First-principles data

rev-vdW-DF2 gives SiIOH on Si-terminated Mo3Si(110) a net Bader charge on the adsorbate of -0.15 e, a work function change on adsorption (one adsorbate per 1.35 nm²) of -0.18 eV and a highest harmonic wavenumber of the adsorbate of 3707 cm-1.